{"formula": "B1 La3 N4", "sg": "Cmc2₁", "xc": "r2SCAN", "net spin moment [μB/atom]": 0.0}
{"formula": "As2 Fe1 Mn3", "sg": "P4̄m2", "xc": "r2SCAN", "formation energy per atom [eV per atom]": -0.4}
{"formula": "Li1 Mn1 O5 S1", "sg": "Cc", "xc": "r2SCAN", "atomic volume [Å3/atom]": 11}
{"formula": "Ce2 O6 U1", "sg": "Immm", "xc": "r2SCAN+U", "theoretical band gap [eV]": 0.0}